Q: What does HSE06 band edges on the r2SCAN+rVV10 line-up give for a short-circuited RhAl/PbZr<sub>0.5</sub>Ti<sub>0.5</sub>O<sub>3</sub>/RhAl (001) heterostructure with Rh-terminated RhAl and with PbZr<sub>0.5</sub>Ti<sub>0.5</sub>O<sub>3</sub> in the tetragonal P4mm phase (17 cation planes thick, ending in PbO, ordered alloy, CsCl-type RhAl strained to fit the film, abrupt single-domain model) (remark: this method missed its lab check; the electrode is strained by up to 5.2%)?
A: The n-type Schottky barrier with polarisation pointing away from the interface is 1.70 eV, the φ<sub>Bn</sub> at the interface where P points from the film into the electrode is 1.28 eV, the Φ<sub>p</sub> (P pointing away from the interface) is 1.84 eV and the φ<sub>Bp</sub> at the interface where P points from the film into the electrode is 2.25 eV.

Q: What does PBEsol with a finer k-mesh on r2SCAN+rVV10 geometries give for a shorted capacitor of polar (Pca21) Hf0.5Zr0.5O2 (001) between Ti-ended TiN(111) electrodes (8 cation planes thick, ordered alloy, rock-salt TiN strained to fit the film, abrupt single-domain model, polarization counted from cubic fluorite, with Zr in place of all the outermost cations at its top interface, polarized toward the top interface) (remark: the same calculation in HSE06 missed its lab check; electrons in the film probably pin an interface's barrier)?
A: The n-type Schottky barrier with polarisation pointing away from the interface is 0.69 eV, the φ<sub>Bn</sub> at the interface where P points from the film into the electrode is 0.32 eV, the Φ<sub>p</sub> (P pointing away from the interface) is 3.34 eV and the φ<sub>Bp</sub> at the interface where P points from the film into the electrode is 3.70 eV.

Task: estimate the HSE06 band edges on the r2SCAN+rVV10 line-up result for the Ru(0001)/w-Zn<sub>0.67</sub>Mg<sub>0.33</sub>O(0001)/Ru(0001) junction in short circuit (8 cation planes thick, ordered alloy with zigzag chains of the rarer cation, hcp Ru strained to fit the film, abrupt single-domain model) (remark: this method missed its lab check; a band edge is near the Fermi level in r2SCAN+rVV10, so carriers may spill into the film).
Answer: n-type Schottky barrier with polarisation pointing away from the interface 0.12 eV, φ<sub>Bn</sub> at the interface where P points from the film into the electrode 1.18 eV, Φ<sub>p</sub> (P pointing away from the interface) 3.32 eV and φ<sub>Bp</sub> at the interface where P points from the film into the electrode 2.26 eV